Relaxed structures from a DFT study of interstitial H in amorphous In-Al-Zn oxide (In:Al:Zn = 3:1:2)

They can include metastable forms and reference structures, such as a clean host or a free molecule. Learned potentials proposed many of the starting structures, and made any amorphous part.

A periodic cell (Al11HIn33O88Zn22, charge +1), relaxed in r2SCAN:
155
Lattice="12.6124 0 0 0 12.6124 0 0 0 12.6124" pbc="T T T"
O 6.732 1.496 0.039
O 7.503 6.108 0.028
In 1.039 2.917 0.138
O 0.786 0.81 0.264
Al 8.64 4.753 0.264
O 10.249 5.442 0.337
In 8.811 8.152 0.315
Al 6.135 12.45 0.353
Zn 3.221 11.113 0.553
O 4.551 9.671 0.714
O 9.656 10.089 0.67
Zn 1.443 8.096 0.896
O 12.058 7.759 1.057
O 1.391 10.077 1.065
O 4.553 12.5 1.158
O 2.799 2.839 1.37
In 2.878 5.047 1.395
In 11.731 9.952 1.462
O 0.666 4.457 1.578
O 7.149 11.638 1.573
Zn 7.017 2.382 1.836
O 7.936 4.149 1.755
O 4.902 5.58 1.832
In 11.682 5.799 1.842
In 9.226 12.026 1.753
In 6.896 6.201 2.05
Zn 0.509 0.373 2.122
O 11.383 11.988 2.131
O 2.417 7.095 2.16
O 8.783 7.252 2.159
In 3.773 1.372 2.433
In 5.696 10.305 2.367
Zn 4.168 7.764 2.525
O 6.069 8.209 2.667
O 8.603 1.557 2.793
Zn 2.053 10.352 2.925
O 2.252 12.317 2.852
O 5.521 2.631 3.04
Zn 9.115 3.554 3.209
O 10.755 4.499 3.189
O 10.511 9.296 3.212
Zn 1.114 3.475 3.336
O 3.758 9.707 3.527
O 0.604 1.646 3.63
O 2.707 4.578 3.584
Al 9.286 8.116 3.566
O 0.286 10.129 3.599
In 4.808 4.706 3.775
O 0.061 6.537 3.878
Zn 11.371 11.435 4.015
O 6.76 5.767 4.064
O 9.312 11.823 4.09
Al 8.825 0.901 4.424
In 2.142 6.463 4.434
O 4.221 6.828 4.437
O 5.943 11.008 4.365
O 3.831 1.232 4.532
In 12.024 8.473 4.473
O 8.045 8.82 4.603
O 10.154 7.143 4.835
In 6.124 7.73 4.822
In 2.08 0.207 4.93
O 8.296 3.786 5.031
In 11.35 5.28 4.987
Al 4.423 10.361 5.038
Zn 7.808 10.826 4.951
In 5.697 1.869 5.123
O 10.1 1.895 5.205
O 0.328 3.859 5.29
H 1.842 9.128 5.394
O 7.452 0.832 5.505
In 12.162 1.863 5.455
O 12.387 12.29 5.525
O 5.551 4.027 5.596
O 1.353 8.309 5.574
Al 7.153 4.963 5.665
O 3.141 11.171 5.958
O 5.09 9.123 6.149
Al 9.364 3.165 6.254
O 7.3 6.715 6.341
O 2.334 5.702 6.404
In 9.138 8.174 6.441
O 11.267 9.191 6.408
O 1.539 1.605 6.501
O 10.425 4.505 6.635
Zn 11.484 11.075 6.782
In 1.772 3.762 6.911
O 8.184 10.089 6.905
O 5.491 1.872 7.267
O 7.305 4.541 7.536
Zn 5.218 3.961 7.562
In 0.412 8.632 7.587
O 11.705 1.673 7.68
O 8.936 2.214 7.682
In 3.392 6.871 7.737
O 10.029 12.048 7.669
Zn 7.201 1.196 7.774
In 6.201 9.819 7.768
O 0.604 10.758 7.935
In 0.726 0.282 7.99
O 5.13 5.93 8.103
Al 6.863 6.361 8.081
O 12.43 6.761 8.143
In 2.949 10.653 8.075
Zn 10.697 5.705 8.175
O 9.536 7.219 8.175
O 2.451 8.653 8.161
Al 10.153 1.073 8.252
Zn 3.961 1.513 8.337
O 3.424 3.428 8.269
Al 8.707 11.095 8.298
O 7.154 11.944 8.485
O 2.718 0.046 8.61
O 0.612 4.109 8.639
O 6.844 8.107 8.624
O 4.796 10.482 9.137
Al 0.645 5.743 9.314
In 8.288 3.916 9.367
O 2.379 6.072 9.435
O 10.383 4.253 9.454
In 12.044 2.733 9.61
O 7.588 5.938 9.733
O 9.169 10.15 9.663
O 7.293 2.056 9.794
In 8.596 8.064 9.834
Zn 5.653 12.201 9.808
O 0.381 0.755 10.002
O 10.239 1.183 9.993
O 4.535 1.121 10.264
In 3.252 4.265 10.298
In 2.442 0.647 10.793
O 5.28 4.269 10.805
O 12.42 5.779 10.833
Zn 5.762 2.431 11.033
O 2.131 2.685 10.981
O 4.581 7.656 10.962
In 6.036 6.206 11.135
Zn 2.715 7.175 11.124
O 10.16 8.109 11.305
Zn 10.157 10.24 11.3
O 2.653 11.299 11.321
In 8.606 1.561 11.381
Zn 10.933 4.612 11.356
In 5.436 9.504 11.4
O 1.2 8.306 11.497
O 7.291 8.496 11.518
O 6.143 11.475 11.517
O 8.663 3.642 11.55
Zn 11.971 7.457 11.63
Zn 1.074 10.257 11.571
In 11.663 0.443 11.717
O 11.803 2.834 11.7
O 11.888 10.904 11.808
O 2.743 5.427 12.013
O 9.724 0.366 12.569

A periodic cell (Al11HIn33O88Zn22, charge +1), relaxed in HSE06:
155
Lattice="12.6124 0 0 0 12.6124 0 0 0 12.6124" pbc="T T T"
O 6.755 1.47 0.017
O 7.453 6.082 0.032
In 1.03 2.914 0.134
O 0.718 0.847 0.285
Al 8.625 4.768 0.273
O 10.22 5.494 0.337
In 8.945 8.12 0.332
Al 6.159 12.432 0.348
Zn 3.262 11.168 0.566
O 9.736 10.078 0.665
O 4.548 9.692 0.783
Zn 1.428 8.093 0.92
O 12.046 7.738 1.06
O 1.328 10.067 1.093
O 4.6 12.53 1.183
In 2.881 5.048 1.401
O 2.728 2.834 1.469
In 11.74 9.931 1.522
O 7.185 11.595 1.538
O 0.664 4.462 1.556
In 9.254 12.024 1.722
Zn 7.021 2.381 1.826
O 7.933 4.15 1.755
O 4.904 5.531 1.842
In 11.687 5.785 1.83
In 6.866 6.214 2.046
Zn 0.502 0.375 2.124
O 11.382 11.969 2.143
O 2.415 7.078 2.163
O 8.746 7.258 2.164
In 3.799 1.382 2.441
In 5.734 10.303 2.392
Zn 4.124 7.816 2.591
O 6.047 8.208 2.686
O 8.616 1.554 2.767
O 2.263 12.322 2.841
Zn 2.022 10.37 2.941
O 5.529 2.625 3.038
Zn 9.109 3.556 3.207
O 10.746 4.512 3.17
O 10.504 9.244 3.215
Zn 1.168 3.433 3.298
O 3.733 9.703 3.526
O 2.711 4.587 3.596
Al 9.268 8.089 3.583
O 0.258 10.114 3.632
O 0.613 1.624 3.655
In 4.805 4.713 3.781
O 0.049 6.53 3.891
Zn 11.368 11.455 4.031
O 6.753 5.778 4.063
O 9.307 11.826 4.071
Al 8.823 0.904 4.396
In 2.125 6.441 4.443
O 5.934 11.016 4.352
O 3.841 1.245 4.53
O 4.201 6.822 4.451
In 12 8.453 4.49
O 8.041 8.817 4.615
In 6.111 7.72 4.823
In 2.084 0.245 4.911
O 10.137 7.127 4.856
O 8.297 3.805 5.033
In 11.347 5.256 4.967
Al 4.414 10.363 5.017
Zn 7.807 10.838 4.953
In 5.707 1.877 5.12
O 10.096 1.907 5.177
O 0.321 3.845 5.291
H 1.818 9.103 5.366
O 7.444 0.83 5.454
In 12.152 1.862 5.453
O 12.364 12.299 5.541
O 5.555 4.03 5.587
O 1.333 8.292 5.564
Al 7.149 4.973 5.669
O 3.125 11.188 5.905
O 5.095 9.129 6.111
Al 9.364 3.164 6.242
O 7.274 6.726 6.345
O 2.313 5.69 6.412
In 9.122 8.174 6.445
O 11.265 9.177 6.418
O 1.528 1.607 6.497
O 10.432 4.501 6.621
Zn 11.481 11.065 6.8
In 1.743 3.759 6.917
O 8.163 10.092 6.912
O 5.498 1.885 7.255
O 7.3 4.559 7.54
Zn 5.205 3.974 7.553
In 0.415 8.629 7.575
O 11.69 1.671 7.667
O 8.932 2.207 7.659
In 3.365 6.856 7.734
In 6.194 9.786 7.742
O 10.026 12.036 7.687
Zn 7.187 1.214 7.83
O 0.609 10.764 7.916
In 0.713 0.293 7.984
In 2.927 10.662 7.984
O 5.114 5.948 8.095
Al 6.852 6.37 8.088
O 2.449 8.653 8.112
Al 10.14 1.068 8.237
Zn 10.694 5.724 8.152
O 12.428 6.78 8.178
O 9.492 7.211 8.171
Zn 3.958 1.51 8.305
O 3.405 3.428 8.26
Al 8.695 11.092 8.309
O 7.183 11.971 8.524
O 2.698 0.045 8.582
O 6.837 8.11 8.649
O 0.618 4.11 8.66
O 4.76 10.533 8.97
Al 0.645 5.747 9.328
In 8.293 3.943 9.363
O 10.371 4.282 9.445
O 2.381 6.075 9.45
In 11.991 2.754 9.582
O 7.561 5.936 9.744
O 9.171 10.129 9.651
O 7.33 2.099 9.801
In 8.594 8.067 9.845
Zn 5.618 12.119 9.799
O 0.399 0.823 9.977
O 10.244 1.212 9.976
O 4.549 1.086 10.216
In 3.231 4.253 10.29
In 2.457 0.652 10.737
O 5.255 4.22 10.773
O 12.433 5.775 10.846
Zn 5.763 2.385 11.002
O 2.223 2.662 11.066
In 6.012 6.11 11.142
Zn 2.759 7.17 11.14
O 4.653 7.643 11.052
O 10.204 8.102 11.275
Zn 10.197 10.225 11.273
In 8.633 1.596 11.384
Zn 10.924 4.632 11.365
O 2.63 11.358 11.385
O 1.249 8.309 11.523
O 6.086 11.425 11.532
O 8.691 3.664 11.558
Zn 12.019 7.468 11.62
O 7.417 8.531 11.588
In 5.552 9.422 11.581
Zn 1.079 10.266 11.605
In 11.674 0.455 11.679
O 11.819 2.871 11.665
O 11.906 10.956 11.691
O 2.797 5.419 12.018
O 9.739 0.38 12.55

A periodic cell (Al11HIn33O88Zn22, charge +1), relaxed in r2SCAN:
155
Lattice="12.6124 0 0 0 12.6124 0 0 0 12.6124" pbc="T T T"
O 6.726 1.508 0.026
O 7.488 6.101 0.015
In 1.041 2.915 0.171
O 0.785 0.825 0.322
Al 8.64 4.759 0.261
O 10.244 5.464 0.344
In 8.822 8.166 0.314
Al 6.107 12.471 0.344
Zn 3.21 11.103 0.581
O 4.567 9.672 0.732
O 9.646 10.105 0.669
Zn 1.444 8.112 0.881
O 12.062 7.796 1.033
O 1.451 10.082 1.069
O 4.514 12.548 1.128
In 2.883 5.1 1.287
O 2.748 2.94 1.536
In 11.725 9.966 1.478
O 0.706 4.523 1.576
O 7.122 11.669 1.571
In 9.207 12.043 1.743
Zn 7.025 2.383 1.821
O 7.937 4.155 1.753
O 4.885 5.525 1.793
In 11.675 5.835 1.845
In 6.893 6.217 2.023
O 2.429 7.064 2.14
O 8.787 7.248 2.149
O 11.348 12.014 2.125
Zn 0.495 0.352 2.17
In 5.719 10.304 2.373
In 3.757 1.38 2.453
Zn 4.157 7.826 2.493
O 6.071 8.196 2.643
O 8.6 1.554 2.784
O 2.259 12.32 2.897
O 5.527 2.629 3.026
Zn 2.031 10.344 2.986
Zn 9.13 3.551 3.198
O 10.794 4.45 3.169
O 10.49 9.287 3.224
Zn 1.026 3.485 3.286
O 3.756 9.693 3.511
O 0.223 10.149 3.492
O 0.581 1.657 3.632
Al 9.284 8.096 3.571
In 4.869 4.693 3.719
O 0.035 6.51 3.77
O 2.702 4.484 3.871
O 6.766 5.768 4.035
Zn 11.327 11.433 4.013
O 9.282 11.821 4.086
Al 8.809 0.901 4.42
In 2.103 6.718 4.442
O 4.209 6.806 4.368
O 5.933 10.972 4.371
In 12.038 8.489 4.475
O 3.797 1.323 4.552
O 8.036 8.805 4.599
O 10.148 7.118 4.834
In 6.116 7.722 4.806
H 2.688 4.538 4.852
In 2.099 0.212 4.968
O 8.295 3.792 5.014
In 11.363 5.281 4.966
Al 4.399 10.329 5.041
Zn 7.801 10.81 4.954
In 5.691 1.879 5.127
O 10.086 1.888 5.203
O 0.318 3.841 5.316
O 7.435 0.839 5.498
In 12.148 1.839 5.457
O 1.225 8.256 5.538
O 12.369 12.275 5.504
O 5.546 4.042 5.577
Al 7.155 4.968 5.658
O 3.227 11.252 5.981
O 5.061 9.078 6.138
Al 9.36 3.172 6.244
O 2.435 5.573 6.296
O 7.272 6.713 6.323
In 9.158 8.19 6.435
O 11.203 9.209 6.413
O 1.517 1.582 6.532
O 10.433 4.503 6.62
Zn 11.49 11.069 6.789
O 8.15 10.085 6.907
In 1.704 3.72 6.988
O 5.489 1.9 7.268
Zn 5.201 3.963 7.549
O 7.317 4.543 7.52
In 0.457 8.593 7.455
O 11.701 1.66 7.688
O 8.935 2.221 7.674
In 3.383 6.838 7.663
O 10.017 12.043 7.667
Zn 7.195 1.212 7.782
In 6.175 9.79 7.753
O 0.618 10.749 7.92
In 0.714 0.264 8.035
In 2.933 10.633 8.039
Zn 10.694 5.717 8.15
O 5.125 5.914 8.096
Al 6.866 6.356 8.069
O 12.422 6.746 8.132
O 2.474 8.62 8.143
Al 10.139 1.067 8.239
O 9.478 7.19 8.162
Zn 3.96 1.486 8.318
O 3.404 3.401 8.277
Al 8.689 11.094 8.293
O 7.157 11.967 8.486
O 2.715 0.031 8.624
O 6.824 8.095 8.632
O 0.616 4.088 8.726
O 4.787 10.482 9.114
Al 0.626 5.758 9.327
In 8.294 3.928 9.36
O 2.369 6.07 9.376
O 10.383 4.278 9.457
In 11.973 2.724 9.626
O 7.577 5.931 9.73
O 9.155 10.156 9.663
O 7.298 2.078 9.788
In 8.587 8.07 9.829
Zn 5.655 12.184 9.791
O 0.399 0.792 10.043
O 10.243 1.206 9.984
O 4.559 1.113 10.239
In 3.238 4.268 10.267
In 2.482 0.644 10.794
O 5.261 4.274 10.809
O 12.421 5.809 10.852
Zn 5.755 2.44 11.011
Zn 2.712 7.23 11.023
O 4.585 7.674 10.963
O 2.256 2.669 11.115
In 6.024 6.208 11.115
O 10.156 8.126 11.295
Zn 10.155 10.257 11.297
O 2.668 11.302 11.334
In 8.601 1.57 11.373
Zn 10.941 4.641 11.365
In 5.44 9.511 11.408
O 8.682 3.648 11.55
O 1.207 8.329 11.482
O 7.293 8.5 11.523
O 6.128 11.481 11.518
Zn 11.972 7.5 11.614
Zn 1.08 10.276 11.574
O 11.815 2.857 11.726
In 11.678 0.452 11.757
O 11.891 10.915 11.824
O 2.731 5.483 11.932
O 9.718 0.367 12.551

A periodic cell (Al11HIn33O88Zn22, charge +1), relaxed in HSE06:
155
Lattice="12.6124 0 0 0 12.6124 0 0 0 12.6124" pbc="T T T"
O 6.743 1.476 0.006
O 7.427 6.062 0.018
In 1.032 2.917 0.16
O 0.718 0.867 0.34
Al 8.628 4.776 0.273
O 10.215 5.528 0.346
In 8.972 8.134 0.336
Al 6.123 12.445 0.34
Zn 3.228 11.134 0.598
O 9.727 10.095 0.663
O 4.558 9.677 0.802
Zn 1.439 8.116 0.902
O 12.058 7.783 1.032
O 1.412 10.082 1.094
O 4.557 12.556 1.164
In 2.888 5.096 1.281
In 11.743 9.953 1.524
O 7.157 11.62 1.535
O 2.711 2.939 1.594
O 0.708 4.519 1.556
In 9.234 12.036 1.715
Zn 7.029 2.381 1.813
O 7.935 4.153 1.753
O 4.877 5.491 1.806
In 11.689 5.823 1.837
In 6.863 6.23 2.018
O 2.424 7.042 2.142
O 11.352 11.996 2.132
Zn 0.484 0.363 2.171
O 8.747 7.254 2.157
In 5.746 10.306 2.399
In 3.784 1.391 2.456
Zn 4.122 7.861 2.544
O 6.054 8.197 2.663
O 8.613 1.549 2.754
O 2.262 12.335 2.885
O 5.532 2.631 3.024
Zn 2.004 10.369 3.01
O 10.782 4.463 3.146
Zn 9.122 3.552 3.195
O 10.488 9.231 3.213
Zn 1.092 3.451 3.262
O 3.735 9.697 3.508
O 0.199 10.137 3.528
Al 9.266 8.073 3.589
O 0.591 1.645 3.659
In 4.866 4.694 3.727
O 0.02 6.497 3.768
O 2.71 4.483 3.907
O 6.755 5.774 4.031
Zn 11.328 11.453 4.025
O 9.283 11.822 4.065
Al 8.809 0.903 4.388
In 2.084 6.697 4.444
O 4.187 6.799 4.374
O 5.925 10.984 4.362
O 3.817 1.327 4.544
In 12.013 8.465 4.481
O 8.036 8.808 4.619
In 6.103 7.712 4.801
In 2.101 0.26 4.944
H 2.693 4.551 4.884
In 11.351 5.259 4.943
O 10.132 7.105 4.852
O 8.291 3.807 5.015
Al 4.391 10.336 5.018
Zn 7.797 10.837 4.963
In 5.706 1.883 5.127
O 10.079 1.901 5.178
O 0.302 3.833 5.323
O 7.427 0.825 5.436
In 12.134 1.842 5.457
O 1.187 8.215 5.533
O 12.342 12.29 5.522
O 5.551 4.041 5.572
Al 7.149 4.978 5.661
O 3.197 11.264 5.916
O 5.058 9.078 6.093
Al 9.354 3.172 6.234
O 2.418 5.563 6.304
O 7.239 6.722 6.325
In 9.151 8.203 6.439
O 11.194 9.199 6.417
O 1.505 1.587 6.525
O 10.43 4.503 6.604
Zn 11.479 11.062 6.802
O 8.12 10.1 6.923
In 1.677 3.718 6.987
O 5.498 1.91 7.261
In 0.453 8.588 7.442
Zn 5.19 3.973 7.542
O 7.318 4.559 7.524
O 11.688 1.661 7.681
O 8.931 2.216 7.657
In 3.36 6.821 7.663
In 6.163 9.735 7.719
O 10.017 12.033 7.691
Zn 7.178 1.246 7.873
In 2.906 10.644 7.942
O 0.62 10.754 7.896
In 0.698 0.273 8.023
Zn 10.687 5.737 8.124
O 5.113 5.928 8.093
Al 6.861 6.361 8.075
O 2.472 8.619 8.086
Al 10.128 1.065 8.232
O 12.414 6.768 8.169
O 9.429 7.183 8.153
Zn 3.956 1.481 8.288
O 3.383 3.4 8.267
Al 8.676 11.1 8.313
O 2.689 0.033 8.594
O 7.206 12.023 8.562
O 0.618 4.096 8.734
O 6.816 8.091 8.664
O 4.754 10.549 8.916
Al 0.624 5.763 9.339
In 8.31 3.959 9.357
O 10.38 4.307 9.447
O 2.369 6.074 9.388
In 11.943 2.745 9.604
O 7.555 5.926 9.742
O 9.162 10.131 9.651
O 7.329 2.137 9.807
In 8.588 8.071 9.843
Zn 5.619 12.1 9.784
O 0.408 0.842 10.018
O 10.244 1.232 9.973
O 4.566 1.079 10.198
In 3.209 4.248 10.255
In 2.489 0.65 10.739
O 5.226 4.222 10.778
O 12.437 5.8 10.868
Zn 5.748 2.394 10.992
Zn 2.762 7.225 11.035
O 4.659 7.659 11.047
In 5.997 6.106 11.115
O 2.31 2.651 11.168
O 10.207 8.119 11.262
Zn 10.195 10.242 11.269
In 8.627 1.605 11.381
Zn 10.929 4.659 11.376
O 2.644 11.361 11.39
O 1.261 8.332 11.503
O 6.064 11.423 11.534
O 8.727 3.67 11.563
Zn 12.026 7.507 11.604
O 7.429 8.526 11.602
In 5.568 9.419 11.605
Zn 1.088 10.283 11.594
In 11.684 0.462 11.721
O 11.827 2.893 11.693
O 11.91 10.96 11.729
O 2.782 5.472 11.93
O 9.731 0.38 12.535

A periodic cell (Al11HIn33O88Zn22, charge -1), relaxed in r2SCAN:
155
Lattice="12.6124 0 0 0 12.6124 0 0 0 12.6124" pbc="T T T"
O 6.731 1.508 0.034
O 7.486 6.103 0.028
In 1.034 2.915 0.173
O 0.754 0.823 0.323
Al 8.637 4.757 0.261
O 10.24 5.45 0.338
In 8.807 8.147 0.323
Al 6.107 12.468 0.336
Zn 3.189 11.111 0.577
O 4.578 9.717 0.684
O 9.648 10.087 0.667
Zn 1.439 8.137 0.887
O 12.044 7.795 0.977
O 1.418 10.125 1.068
O 4.51 12.557 1.109
In 2.82 5.132 1.413
O 2.698 2.886 1.543
O 0.64 4.51 1.529
In 11.732 9.926 1.498
O 7.124 11.664 1.559
In 9.213 12.014 1.729
Zn 7.004 2.389 1.837
O 7.932 4.149 1.751
O 4.874 5.558 1.852
In 11.669 5.849 1.855
In 6.866 6.186 2.047
O 2.409 7.161 2.15
O 11.355 11.979 2.122
Zn 0.484 0.367 2.173
O 8.77 7.239 2.166
In 5.714 10.289 2.35
In 3.756 1.38 2.452
Zn 4.136 7.798 2.583
O 6.058 8.199 2.654
O 8.595 1.555 2.769
O 2.245 12.324 2.893
O 5.511 2.634 3.035
Zn 2.04 10.34 2.976
Zn 9.118 3.559 3.207
O 10.744 4.504 3.201
O 10.528 9.251 3.239
Zn 1.168 3.49 3.298
O 3.784 9.748 3.499
O 0.255 10.122 3.538
O 0.575 1.7 3.61
O 2.638 4.715 3.606
Al 9.311 8.071 3.587
In 4.725 4.771 3.823
O 0.017 6.529 3.772
Zn 11.334 11.408 4.01
O 6.737 5.767 4.061
O 9.278 11.809 4.056
O 5.967 10.998 4.338
Al 8.804 0.887 4.394
O 4.2 6.886 4.453
O 3.788 1.32 4.552
In 2.072 6.563 4.585
In 12.086 8.483 4.562
O 8.055 8.8 4.597
In 6.136 7.736 4.823
O 10.136 7.099 4.865
Zn 7.816 10.791 4.939
In 2.081 0.204 4.962
O 8.231 3.741 5.012
In 11.387 5.297 5.002
Al 4.44 10.371 5.027
In 5.688 1.903 5.109
O 10.082 1.87 5.176
O 0.34 3.87 5.338
In 12.156 1.881 5.438
O 12.369 12.321 5.434
O 7.435 0.838 5.479
O 5.522 4.053 5.602
Al 7.138 4.964 5.66
O 1.161 8.124 5.732
O 3.273 11.29 5.965
O 5.107 9.136 6.133
Al 9.33 3.129 6.215
O 7.276 6.707 6.337
O 2.578 5.565 6.401
In 9.19 8.208 6.448
O 11.157 9.249 6.394
O 1.541 1.615 6.503
O 10.383 4.456 6.586
Zn 11.591 11.077 6.776
In 1.791 3.742 6.94
O 8.156 10.089 6.899
O 5.511 1.892 7.25
O 7.303 4.538 7.532
Zn 5.193 4 7.567
Zn 7.205 1.188 7.74
O 11.699 1.671 7.673
O 8.933 2.187 7.659
In 3.401 6.898 7.738
In 0.338 8.503 7.698
O 10.052 12.026 7.655
O 12.467 6.398 7.836
In 6.189 9.817 7.77
O 0.714 10.908 7.782
In 0.771 0.351 8.038
In 2.912 10.653 8.003
Zn 10.676 5.661 8.116
Al 6.877 6.366 8.08
Al 10.152 1.049 8.226
O 5.142 5.946 8.156
O 9.493 7.17 8.163
O 2.49 8.655 8.197
Zn 4.015 1.499 8.344
O 3.458 3.398 8.315
Al 8.722 11.086 8.277
O 7.183 11.96 8.476
O 2.768 0.064 8.641
O 6.844 8.11 8.631
O 0.748 3.95 8.775
O 4.794 10.498 9.127
Al 0.626 5.659 9.22
H 12.246 8.82 9.312
In 8.282 3.919 9.361
O 2.347 6.062 9.407
O 10.37 4.242 9.452
In 11.962 2.712 9.622
O 7.592 5.935 9.738
O 9.142 10.151 9.663
O 7.299 2.066 9.788
In 8.602 8.061 9.828
Zn 5.683 12.196 9.789
O 10.24 1.18 9.975
O 0.412 0.803 10.053
O 4.595 1.114 10.271
In 3.227 4.264 10.301
O 12.374 5.854 10.713
In 2.506 0.641 10.795
O 5.268 4.286 10.821
O 4.576 7.667 10.95
Zn 5.768 2.458 11.031
In 6.029 6.221 11.119
Zn 2.706 7.174 11.074
O 2.3 2.645 11.159
O 10.137 8.106 11.306
Zn 10.185 10.214 11.274
O 2.658 11.299 11.326
In 8.603 1.567 11.373
Zn 10.968 4.675 11.354
In 5.429 9.521 11.367
Zn 12.012 7.567 11.493
O 1.255 8.329 11.527
O 7.28 8.489 11.518
Zn 1.069 10.265 11.537
O 6.167 11.485 11.507
O 8.649 3.644 11.55
In 11.679 0.438 11.745
O 11.808 2.876 11.711
O 11.888 10.913 11.8
O 2.73 5.443 12.007
O 9.725 0.38 12.56

A periodic cell (Al11HIn33O88Zn22, charge -1), relaxed in HSE06:
155
Lattice="12.6124 0 0 0 12.6124 0 0 0 12.6124" pbc="T T T"
O 6.75 1.47 0.011
O 7.424 6.061 0.033
In 1.03 2.915 0.16
O 0.682 0.866 0.343
Al 8.623 4.772 0.275
O 10.206 5.525 0.34
In 8.972 8.101 0.345
Al 6.122 12.438 0.333
Zn 3.206 11.139 0.593
O 9.732 10.072 0.664
O 4.565 9.714 0.767
Zn 1.435 8.146 0.898
O 12.041 7.786 0.977
O 1.384 10.125 1.092
O 4.554 12.555 1.15
In 2.831 5.127 1.414
O 0.648 4.51 1.505
In 11.747 9.911 1.55
O 7.16 11.61 1.522
O 2.666 2.874 1.582
In 9.241 12.005 1.7
Zn 7.013 2.379 1.827
O 7.932 4.144 1.753
In 11.688 5.839 1.845
O 4.876 5.503 1.866
In 6.833 6.198 2.042
O 2.414 7.142 2.128
O 11.356 11.963 2.132
Zn 0.472 0.382 2.177
O 8.726 7.242 2.174
In 5.738 10.296 2.384
In 3.782 1.392 2.453
Zn 4.091 7.854 2.635
O 8.614 1.544 2.738
O 6.034 8.202 2.678
O 2.244 12.341 2.885
O 5.524 2.61 3.028
Zn 2.01 10.371 3.002
Zn 9.114 3.555 3.203
O 10.742 4.506 3.17
O 10.524 9.184 3.228
Zn 1.199 3.463 3.271
O 3.763 9.758 3.5
O 0.582 1.691 3.642
O 2.635 4.718 3.612
Al 9.288 8.043 3.604
O 0.226 10.112 3.568
In 4.715 4.791 3.838
O 0 6.516 3.769
Zn 11.336 11.437 4.027
O 9.278 11.808 4.04
O 6.728 5.782 4.06
O 5.959 11.019 4.334
Al 8.805 0.888 4.365
O 3.797 1.339 4.546
O 4.174 6.882 4.463
In 2.049 6.536 4.597
In 12.057 8.461 4.565
O 8.054 8.803 4.616
In 6.122 7.731 4.82
In 2.078 0.259 4.94
O 10.113 7.079 4.884
Zn 7.814 10.81 4.948
O 8.228 3.761 5.009
In 11.365 5.274 4.972
Al 4.43 10.386 5.01
In 5.7 1.908 5.103
O 10.075 1.886 5.149
O 7.43 0.838 5.425
In 12.14 1.888 5.446
O 0.319 3.869 5.351
O 12.346 12.337 5.454
O 5.524 4.057 5.591
Al 7.131 4.977 5.661
O 1.121 8.086 5.721
O 3.237 11.306 5.903
O 5.109 9.142 6.088
Al 9.318 3.129 6.205
O 7.239 6.719 6.341
O 2.557 5.556 6.412
O 11.141 9.244 6.384
O 1.526 1.628 6.501
In 9.188 8.225 6.452
O 10.377 4.453 6.569
Zn 11.584 11.068 6.797
In 1.763 3.743 6.949
O 8.131 10.103 6.914
O 5.522 1.904 7.237
O 7.307 4.555 7.533
O 8.929 2.182 7.642
Zn 5.186 4.01 7.559
O 11.687 1.678 7.67
In 3.384 6.879 7.74
In 0.35 8.484 7.684
In 6.179 9.771 7.739
O 10.052 12.02 7.681
Zn 7.19 1.217 7.824
O 0.712 10.933 7.774
O 12.465 6.4 7.876
In 2.883 10.666 7.913
In 0.755 0.367 8.03
Zn 10.666 5.677 8.089
Al 6.874 6.374 8.087
O 2.496 8.653 8.127
Al 10.144 1.05 8.221
O 5.134 5.957 8.16
O 9.439 7.16 8.154
Zn 4.013 1.498 8.31
O 3.445 3.399 8.305
Al 8.709 11.093 8.297
O 7.223 12.004 8.542
O 2.743 0.078 8.612
O 6.834 8.112 8.667
O 0.756 3.952 8.795
O 4.749 10.573 8.914
Al 0.629 5.658 9.245
H 12.264 8.85 9.274
In 8.297 3.947 9.356
O 10.367 4.268 9.443
O 2.353 6.065 9.425
In 11.937 2.733 9.609
O 9.147 10.13 9.653
O 7.335 2.119 9.801
O 7.572 5.929 9.75
In 8.603 8.064 9.841
Zn 5.635 12.105 9.78
O 0.419 0.853 10.035
O 10.243 1.208 9.967
O 4.605 1.079 10.228
In 3.201 4.241 10.292
In 2.514 0.648 10.736
O 12.394 5.84 10.74
O 5.237 4.226 10.791
Zn 5.767 2.406 11.011
O 4.655 7.649 11.043
In 6.003 6.11 11.119
Zn 2.755 7.165 11.095
O 2.344 2.626 11.2
Zn 10.222 10.201 11.248
O 10.192 8.1 11.268
In 8.63 1.6 11.379
Zn 10.95 4.691 11.368
O 2.638 11.358 11.381
Zn 12.066 7.569 11.483
O 1.304 8.335 11.534
O 6.096 11.42 11.521
O 8.696 3.664 11.564
O 7.426 8.514 11.603
In 5.568 9.416 11.586
Zn 1.078 10.275 11.55
In 11.684 0.446 11.71
O 11.818 2.916 11.687
O 11.908 10.958 11.701
O 2.784 5.428 12.008
O 9.735 0.381 12.539
